First-principles data

formula; symmetry; system; measured; theory; remark; calculated min. direct gap [eV]
B3Al2Sb5; I-4m2; (001) in-plane biaxial strain of -1%; -; DFT-PBE; doubtful: the gap is so narrow that the bands may be crossed or inverted; 0.103
cubic perovskite CaHfO3; Pm-3m; -; -; DFT-r2SCAN; -; 4.643
B6N5P; Cm; (001) in-plane biaxial strain of -1.2%; -; HSE06@PBE; -; 3.036
ZrS3; P2_1/m; -; smallest direct gap 2.57 eV (ZrSe3 type, single crystal, E perpendicular to b, optical absorption); r2SCAN+rVV10; -; 1.539
Al8Se7S; Pm; -; -; rev-vdW-DF2; -; 1.166
Hf2GeTiO8; C222; lattice fixed to that of Hf2ZrTiO8; -; DFT-PBEsol; -; 2.752
In3AlN4; R3m; -; -; PBE+D3(BJ); -; 0.167
Zr2GeSiO8; I-4; (110) in-plane biaxial strain of +1.5%; -; GLLB-SC; -; 6.931
SnC; P6_3mc; initial structure: P63mc, variant 1; -; HSE06+D3(BJ); -; 1.525
La5YO9; P3m1; -; -; HSE06@PBE; -; 5.782
Ge2BiTaO6; Amm2; -; -; DFT-r2SCAN; -; 3.228
SnSi3O8; P3m1; -; -; DFT-PBE; -; 3.361
MgLa2TiO6; P21/c; +1.5% shear strain between [010] and [100]; -; DFT-PBE; -; 3.301
Sc2SeTe2; -; sheet; -; DFT-HSE06; -; 1.867
t-HfO2; -; +1.5% (001) biaxial strain, out-of-plane dimension fixed; unstrained HfO2 (phase not stated): smallest direct gap 5.9 eV; DFT-r2SCAN; -; 4.680
Mg2PI; R3m; lattice fixed to that of Mg2PBr; -; PBE+D3(BJ); -; 1.422